Within PBEsol, YCu2Si2 (space group I4/mmm) is found to have a net magnetization of 0.00 μB/atom. Within r²SCAN, Tl2MgCl4 (space group Cmce) is found to have a net magnetization of 0.00 μB/atom.